We ran r²SCAN on the (001) Ca₄LaSe₅ surface (I4/mmm, No. 139) (14.8 Å thin film) and found that its mean NN distance is 2.943 Å, its extent of the slab's atomic coordinates along the surface normal is 12.09 Å and its minimum interatomic distance is 2.882 Å.

We ran PBEsol on the (100) RbCuFCl₂ surface (I4/mcm, No. 140) (14.6 Å thin film) and found that its work function is 6.25 eV.

We ran r²SCAN on the (010) PdIrTe₃ surface (Cmc2₁, No. 36) (10.4 Å thin film) and found that its E_surf is 0.57 J/m2.

We ran r2SCAN+D3(BJ) on a neutral Se vacancy (3-fold site) in Zr5P2Se4 (C2/m) (33-atom cell, from the pure elements) and found that its ΔE_f is 3.19 eV.